DFT results

When the reaction ZnEt2 → C4H9Zn* + H* (by C-H scission; ZnEt2 = diethylzinc) on clean molybdenum (110) surface (lateral cell area: 1.12 nm²) is calculated with optB88-vdW//r²SCAN+rVV10 (remark: not checked against measurements; other bonds change too), the annealed-surface reaction energy, separated reactants to adsorbed products is -2.74 eV.
We ran RPBE//r²SCAN+rVV10 on the reaction RuO4 → RuO3* + O* (dissociative adsorption) on pristine Ru(0001) surface (1.01 nm² slab cell) (remark: not checked against measurements; a further reaction gives a lower product) and found that its reaction energy with the separated reactants as the zero of energy, to the product is -3.31 eV.
We ran HSE06-D3(BJ)//r²SCAN+rVV10 on the reaction [C2H3O2]* + CoCp2 → C5H5* + [C2H3O2]Co(C5H5) (CoCp2 = bis(cyclopentadienyl)cobalt) at a full inhibitor layer of acetic acid (bound by AcOH + OH* → C2H3O2* + H2O; 0.7 per nm²) on methyl-terminated amorphous SiO2 with residual OH (2.8 Si-CH3 and 1.4 OH per nm²), a model of SiOCH (lateral cell area: 1.45 nm²) (remark: not checked against measurements; one patch of a glass that a learned potential made; the slab may have a lower form) and found that its energy of the separated products relative to the separated reactants is 1.21 eV.